Computed values

r²SCAN+D3(BJ)-ATM gives rhombohedral InAl3O6 (space group #148) an effective mass of electrons of 0.40 m₀.
PET-OMAD-S+D3(BJ) (machine-learned potential) predicts that kesterite CZTS (under uniaxial strain of +4.5% in the [100] direction) has an E_strained − E_unstrained of 5.225 meV atom⁻¹ and an applied uniaxial stress (σ > 0 for tension) of 2.135 GPa.